{"formula": "bare W(110) slab", "case": "reaction Ru(EtCp)2 → Ru(EtCp)* + EtCp* (Ru(EtCp)2 = bis(ethylcyclopentadienyl)ruthenium) at a full inhibitor layer of bis(dimethylamino)dimethylsilane (bound by SiMe2(NMe2)2 → SiC4H12N* + C2H6N*; 1.3 per nm²), 1.48 nm² periodic slab, gas held at 10 Pa", "xc": "transition-state theory on rev-vdW-DF2//r²SCAN+rVV10", "remark": "not checked against measurements; from a constrained structure, not a true saddle; the inhibitors move aside, over an unknown barrier; with estimated vibrations", "log10 of the net rate per site in s⁻¹, ignoring competing reactions (150 °C)": -24.2, "log10 of the net rate per site in s⁻¹, ignoring competing reactions (250 °C)": -20.0, "log10 of the net rate per site in s⁻¹, ignoring competing reactions (350 °C)": -18.2}
{"formula": "bare Ru(0001) slab", "case": "reaction Hf(OiPr)4 → C12H27HfO4* + H* (by C-H scission; Hf(OiPr)4 = tetraisopropoxohafnium) at a full inhibitor layer of butanethiol (bound by BuSH → C4H9S* + ½ H2; 5.7 per nm²), less one molecule per cell,, 1.57 nm² periodic slab, gas held at 10 Pa", "xc": "transition-state theory on rev-vdW-DF2//r²SCAN+rVV10", "remark": "not checked against measurements; an unconfirmed saddle; assumes that the H is carried off; with estimated vibrations", "log10 of the net rate per site in s⁻¹, ignoring competing reactions (150 °C)": -9.2, "log10 of the net rate per site in s⁻¹, ignoring competing reactions (250 °C)": -8.3, "log10 of the net rate per site in s⁻¹, ignoring competing reactions (350 °C)": -7.7}
{"formula": "amorphous SiO₂ with 4.1 OH per 100 Å² of surface", "case": "reaction [CO2]H* + RuO4 → [CO2]ORuO2(OH)* at a full inhibitor layer of HCOOH (bound by HCOOH + OH* → CHO2* + H2O; 4.1 per nm²), 1.45 nm² periodic slab, gas held at 10 Pa", "xc": "transition-state theory on HSE06-D3(BJ)//r²SCAN+rVV10", "remark": "not checked against measurements; an unconfirmed saddle; one patch of a glass that a learned potential made; the slab has a lower form; with estimated vibrations", "log10 of the net rate per site in s⁻¹, ignoring competing reactions (150 °C)": -2.7, "log10 of the net rate per site in s⁻¹, ignoring competing reactions (250 °C)": -2.3, "log10 of the net rate per site in s⁻¹, ignoring competing reactions (350 °C)": -1.9}
{"formula": "amorphous HfO₂ with 6.7 OH per 100 Å² of surface", "case": "reaction [C6H5S]* + HfCp(NMe2)3 → NMe2* + [C6H5S]Hf(C5H5)(NMe2)2 (HfCp(NMe2)3 = (cyclopentadienyl)tris(dimethylamido)hafnium) at a full inhibitor layer of benzenethiol (bound by PhSH + OH* → C6H5S* + H2O; 4.2 per nm²), 1.19 nm² periodic slab, gas held at 10 Pa", "xc": "transition-state theory on r²SCAN+rVV10", "remark": "not checked against measurements; a higher saddle may lie on the way; from a constrained structure, not a true saddle; one patch of a glass that a learned potential made; with estimated vibrations", "log10 of the net rate per site in s⁻¹, ignoring competing reactions (150 °C)": -38.9, "log10 of the net rate per site in s⁻¹, ignoring competing reactions (250 °C)": -32.8, "log10 of the net rate per site in s⁻¹, ignoring competing reactions (350 °C)": -28.7}
{"formula": "bare Co(0001) slab", "case": "reaction Ru(tmm)(CO)3 → Ru(tmm)(CO)2* + CO* (Ru(tmm)(CO)3 = tricarbonyl(trimethylenemethane)ruthenium) at a full inhibitor layer of ethanol (bound by EtOH → C2H5O* + ½ H2; 5.4 per nm²), less one molecule per cell,, 1.47 nm² periodic slab, gas held at 10 Pa", "xc": "transition-state theory on rev-vdW-DF2//r²SCAN+rVV10", "remark": "not checked against measurements; from a constrained structure, not a true saddle; the product can fall back, so it assumes a further step that takes 1 s; the reference layer relaxed to a lower form; the top may be a constrained point on the way into the layer; with estimated vibrations", "log10 of the net rate per site in s⁻¹, ignoring competing reactions (150 °C)": -12.0, "log10 of the net rate per site in s⁻¹, ignoring competing reactions (250 °C)": -11.9, "log10 of the net rate per site in s⁻¹, ignoring competing reactions (350 °C)": -12.4}
{"formula": "amorphous TiO₂ with 4.1 OH per 100 Å² of surface", "case": "reaction C2H5O* + H2 → EtOH + H* at a full inhibitor layer of ethanol (bound by EtOH + OH* → C2H5O* + H2O; 4.1 per nm²), 1.46 nm² periodic slab, gas held at 10 Pa", "xc": "transition-state theory on rev-vdW-DF2//r²SCAN+rVV10", "remark": "r2SCAN+rVV10 missed its lab check on layers' densities and losses; one patch of a glass that a learned potential made; the loss may only thin the layer", "log10 of the net rate per site in s⁻¹, ignoring competing reactions (150 °C)": -14.2, "log10 of the net rate per site in s⁻¹, ignoring competing reactions (250 °C)": -11.0, "log10 of the net rate per site in s⁻¹, ignoring competing reactions (350 °C)": -8.9, "log10 of the net rate per site in s⁻¹, ignoring competing reactions (450 °C)": -7.3}
{"formula": "pristine TiN(100)", "case": "reaction MoOF4 → MoOF3* + F* at a full inhibitor layer of bis(dimethylamino)dimethylsilane (bound by SiMe2(NMe2)2 → SiC4H12N* + C2H6N*; 1.1 per nm²), 1.78 nm² periodic slab, gas held at 10 Pa", "xc": "transition-state theory on rev-vdW-DF2//r²SCAN+rVV10", "remark": "not checked against measurements; its electronic state is in doubt; the product can fall back, so it assumes a further step that takes 1 s; with estimated vibrations", "log10 of the net rate per site in s⁻¹, ignoring competing reactions (250 °C)": -3.1, "log10 of the net rate per site in s⁻¹, ignoring competing reactions (400 °C)": -2.3, "log10 of the net rate per site in s⁻¹, ignoring competing reactions (550 °C)": -1.8}
{"formula": "bare Cu(111) slab", "case": "reaction PhPO3H2 → C6H6O3P* + H* (by O-H scission; PhPO3H2 = phenylphosphonic acid), 0.88 nm² periodic slab, gas held at 10 Pa", "xc": "transition-state theory on rev-vdW-DF2//r²SCAN+rVV10", "remark": "this method missed its lab check on sticking probabilities; assumes that the H is carried off", "log10 of the net rate per site in s⁻¹, ignoring competing reactions (150 °C)": 4.3, "log10 of the net rate per site in s⁻¹, ignoring competing reactions (250 °C)": 4.2, "log10 of the net rate per site in s⁻¹, ignoring competing reactions (350 °C)": 3.8, "log10 of the net rate per site in s⁻¹, ignoring competing reactions (450 °C)": 3.3}